Calculated properties

[r2SCAN] V2Ir3Cd in P4/mmm: crystal density = 14.83 g/cc, average nearest-neighbour interatomic distance = 2.615 Å, cell length a = 2.836 Å, unit-cell edge length c = 11.01 Å, avg. NN distance at the Cd site (12 neighbors) = 2.908 Å
[MS-B86bl] ScCrO4 in Cmcm: computed band-gap energy = 0.00 eV